Computed values

Task: estimate the DFT-PBEsol result for HfW$_2$TiSi$_4$ in Pm.
Answer: bulk modulus B$_0$ 190 GPa

Q: What does rigid-ion Morse (force field) give for BaSr$_2$NiSi$_2$O$_8$ in P-3m1?
A: The bulk modulus B$_0$ is 93 GPa.